Computed values

Task: estimate the RPBE on rescaled r²SCAN geometries result for an unsupported nanowire of diameter 0.92 nm with its axis along [100], made of copper (Cu) (space group Fm-3m) (periodic cell of 21 atoms, current parallel to the wire, at 300 K) (remark: not checked against measurements).
Answer: conductance in the ballistic limit 10.1 G₀, G_ballistic/A 1.10 ×10¹⁵ S/m², Sharvin conductance per unit area relative to the bulk value 1.05 and σ/σ_bulk in the constant relaxation time approximation with τ = τ_bulk 0.876

Task: estimate the r2SCAN meta-GGA result for an unsupported nanowire of diameter 1.34 nm with its axis along [110], made of niobium (Nb) (space group Im-3m) (periodic cell of 36 atoms, current parallel to the wire, at 300 K) (remark: not checked against measurements; magnetic here, unlike the bulk, perhaps spuriously; functionals differ widely on its moments; the k-mesh may miscount a channel).
Answer: ballistic conductance G with a rigid -0.2 eV shift of the Fermi level 11.4 G₀, ballistic conductance G with a rigid -0.1 eV shift of the Fermi level 11.1 G₀, ballistic conductance G with a rigid +0.1 eV shift of the Fermi level 10.6 G₀ and ballistic conductance G with a rigid +0.2 eV shift of the Fermi level 10.7 G₀

Q: What does RPBE on rescaled r²SCAN geometries give for an unsupported nanowire of diameter 1.22 nm with its axis along [0001], made of ruthenium (Ru) (space group P6_3/mmc) (periodic cell of 37 atoms, current parallel to the wire, at 300 K) (remark: not checked against measurements; functionals differ widely on its moments; the k-mesh may miscount a channel)?
A: The ballistic conductance G with a rigid -0.2 eV shift of the Fermi level is 13.7 G₀, the ballistic conductance G with a rigid -0.1 eV shift of the Fermi level is 12.4 G₀, the ballistic conductance G with a rigid +0.1 eV shift of the Fermi level is 10.7 G₀ and the ballistic conductance G with a rigid +0.2 eV shift of the Fermi level is 12.7 G₀.

Q: What does r2SCAN meta-GGA give for an unsupported nanowire of diameter 1.58 nm with its axis along [2-1-10], made of molybdenum phosphide (MoP) (space group P-6m2) (periodic Mo22P22 cell of 44 atoms, current parallel to the wire, at 300 K) (remark: not checked against measurements; magnetic here, unlike the bulk, perhaps spuriously; functionals differ widely on its moments; the k-mesh may miscount a channel)?
A: The ballistic conductance G with a rigid -0.2 eV shift of the Fermi level is 10.0 G₀, the ballistic conductance G with a rigid -0.1 eV shift of the Fermi level is 10.9 G₀, the ballistic conductance G with a rigid +0.1 eV shift of the Fermi level is 11.3 G₀ and the ballistic conductance G with a rigid +0.2 eV shift of the Fermi level is 10.7 G₀.

Task: estimate the PBEsol + non-self-consistent spin-orbit coupling result for an unsupported nanowire of diameter 1.72 nm with its axis along [110], made of platinum (Pt) (space group Fm-3m) (periodic cell of 43 atoms, current parallel to the wire, at 300 K) (remark: not checked against measurements; the k-mesh may miscount a channel).
Answer: conductance in the ballistic limit 36.9 G₀, G_ballistic/A 1.23 ×10¹⁵ S/m², Sharvin conductance per unit area relative to the bulk value 0.695 and σ/σ_bulk in the constant relaxation time approximation with τ = τ_bulk 0.438

Q: What does r2SCAN meta-GGA give for an unsupported nanowire of diameter 0.83 nm with its axis along [001], made of copper dialuminide (CuAl2) (space group I4/mcm) (periodic Al12Cu6 cell of 18 atoms, current parallel to the wire, at 300 K) (remark: not checked against measurements)?
A: The ballistic conductance G with a rigid -0.2 eV shift of the Fermi level is 3.68 G₀, the ballistic conductance G with a rigid -0.1 eV shift of the Fermi level is 4.16 G₀, the ballistic conductance G with a rigid +0.1 eV shift of the Fermi level is 2.06 G₀ and the ballistic conductance G with a rigid +0.2 eV shift of the Fermi level is 2.03 G₀.

Task: estimate the PBEsol on rescaled r²SCAN geometries result for an unsupported nanowire of diameter 0.55 nm with its axis along [001], made of titanium disilicide (TiSi2) (space group Cmcm) (periodic Ti2Si4 cell of 6 atoms, current parallel to the wire, at 300 K) (remark: not checked against measurements).
Answer: ballistic conductance G with a rigid -0.2 eV shift of the Fermi level 2.55 G₀, ballistic conductance G with a rigid -0.1 eV shift of the Fermi level 2.90 G₀, ballistic conductance G with a rigid +0.1 eV shift of the Fermi level 2.01 G₀ and ballistic conductance G with a rigid +0.2 eV shift of the Fermi level 1.97 G₀

Task: estimate the RPBE on rescaled r²SCAN geometries result for a free-standing 1.04 nm diameter [110] nanowire of Au (space group Fm-3m) (14 atoms per repeat, 300 K, current along the wire) (remark: not checked against measurements).
Answer: ballistic conductance G with a rigid -0.2 eV shift of the Fermi level 9.66 G₀, ballistic conductance G with a rigid -0.1 eV shift of the Fermi level 10.8 G₀, ballistic conductance G with a rigid +0.1 eV shift of the Fermi level 11.6 G₀ and ballistic conductance G with a rigid +0.2 eV shift of the Fermi level 12.0 G₀

Q: What does RPBE on rescaled r²SCAN geometries give for an unsupported nanowire of diameter 1.25 nm with its axis along [110], made of niobium phosphide (NbP) (space group I4_1md) (periodic Nb18P18 cell of 36 atoms, current parallel to the wire, at 300 K) (remark: not checked against measurements; partly reconstructed from the ideal cut; functionals differ widely on its moments; its moments gain little, and may vanish with more k-points; the k-mesh may miscount a channel)?
A: The conductance in the ballistic limit is 2.32 G₀, the G_ballistic/A is 0.146 ×10¹⁵ S/m², the Sharvin conductance per unit area relative to the bulk value is 2.13, the σ/σ_bulk in the constant relaxation time approximation with τ = τ_bulk is 0.695 and the ratio of majority-spin to total ballistic conductance is 64 %.

Task: estimate the RPBE on rescaled r²SCAN geometries result for an unsupported nanowire of diameter 0.48 nm with its axis along [110], made of silver (Ag) (space group Fm-3m) (periodic cell of 3 atoms, current parallel to the wire, at 300 K) (remark: not checked against measurements).
Answer: conductance in the ballistic limit 3.00 G₀, G_ballistic/A 1.24 ×10¹⁵ S/m², Sharvin conductance per unit area relative to the bulk value 1.43 and σ/σ_bulk in the constant relaxation time approximation with τ = τ_bulk 1.08

Task: estimate the r2SCAN meta-GGA result for an unsupported nanowire of diameter 0.47 nm with its axis along [111], made of tungsten (W) (space group Im-3m) (periodic cell of 3 atoms, current parallel to the wire, at 300 K) (remark: not checked against measurements; magnetic here, unlike the bulk, perhaps spuriously; functionals differ widely on its moments; another spin state competes).
Answer: conductance in the ballistic limit 4.65 G₀, G_ballistic/A 2.06 ×10¹⁵ S/m², Sharvin conductance per unit area relative to the bulk value 2.48, σ/σ_bulk in the constant relaxation time approximation with τ = τ_bulk 2.01 and ratio of majority-spin to total ballistic conductance 64 %

Task: estimate the RPBE on rescaled r²SCAN geometries result for an unsupported nanowire of diameter 0.83 nm with its axis along [100], made of titanium nitride (TiN) (space group Fm-3m) (periodic Ti12N12 cell of 24 atoms, current parallel to the wire, at 300 K) (remark: not checked against measurements).
Answer: conductance in the ballistic limit 7.98 G₀, G_ballistic/A 1.13 ×10¹⁵ S/m², Sharvin conductance per unit area relative to the bulk value 1.03 and σ/σ_bulk in the constant relaxation time approximation with τ = τ_bulk 0.891

Task: estimate the PBEsol on rescaled r²SCAN geometries result for an unsupported nanowire of diameter 1.03 nm with its axis along [100], made of aluminum (Al) (space group Fm-3m) (periodic cell of 21 atoms, current parallel to the wire, at 300 K) (remark: not checked against measurements).
Answer: conductance in the ballistic limit 15.8 G₀, G_ballistic/A 1.45 ×10¹⁵ S/m², Sharvin conductance per unit area relative to the bulk value 0.936 and σ/σ_bulk in the constant relaxation time approximation with τ = τ_bulk 0.711

Task: estimate the PBEsol on rescaled r²SCAN geometries result for an unsupported nanowire of diameter 1.24 nm with its axis along [111], made of tantalum (Ta) (space group Im-3m) (periodic cell of 19 atoms, current parallel to the wire, at 300 K) (remark: not checked against measurements; functionals differ widely on its moments).
Answer: conductance in the ballistic limit 13.6 G₀, G_ballistic/A 0.894 ×10¹⁵ S/m², Sharvin conductance per unit area relative to the bulk value 0.497 and σ/σ_bulk in the constant relaxation time approximation with τ = τ_bulk 0.268

Task: estimate the RPBE on rescaled r²SCAN geometries result for an unsupported nanowire of diameter 0.43 nm with its axis along [111], made of rhodium (Rh) (space group Fm-3m) (periodic cell of 7 atoms, current parallel to the wire, at 300 K) (remark: not checked against measurements; functionals differ widely on its moments; another spin state competes).
Answer: ballistic conductance G with a rigid -0.2 eV shift of the Fermi level 1.56 G₀, ballistic conductance G with a rigid -0.1 eV shift of the Fermi level 2.35 G₀, ballistic conductance G with a rigid +0.1 eV shift of the Fermi level 2.24 G₀ and ballistic conductance G with a rigid +0.2 eV shift of the Fermi level 2.48 G₀

Task: estimate the r²SCAN on rescaled PBEsol geometries result for an unsupported nanowire of diameter 0.61 nm with its axis along [110], made of cobalt (Co) (space group Fm-3m) (periodic cell of 7 atoms, current parallel to the wire, at 300 K) (remark: not checked against measurements; a lower magnetic state may have been missed).
Answer: ballistic conductance G with a rigid -0.2 eV shift of the Fermi level 5.82 G₀, ballistic conductance G with a rigid -0.1 eV shift of the Fermi level 5.24 G₀, ballistic conductance G with a rigid +0.1 eV shift of the Fermi level 6.00 G₀ and ballistic conductance G with a rigid +0.2 eV shift of the Fermi level 6.57 G₀